InAlPAs (R3m), Zn substituting for In, 1 in 7 | PBEsol+D3(BJ) (remark: doubtful: it includes the strain energy of another functional's geometry) | energy of substitution 0.54 eV
C₂SiTa (P3m1), point defect P_{C} (site 1 of 6), 1/24 substitution | r²SCAN | energy of substitution 0.50 eV